With HSE, we obtain for N on O's site near the interface of SiO2 on Si3N4 (5.2 Å into the amorphous SiO2 from interface 2, at a site bonded to 2 Si) (remark: one site in one model; not converged with the cell's size; this method missed its lab check) a 0/-1 trap level above the valence band edge of amorphous Si3N4 of 0.84 eV, a depth of the (0/-1) defect level below the conduction band edge of amorphous Si3N4 of 3.61 eV, a 0/-1 trap level above the valence band edge of amorphous SiO2 of 3.20 eV and a depth of the (0/-1) defect level below the conduction band edge of amorphous SiO2 of 4.28 eV.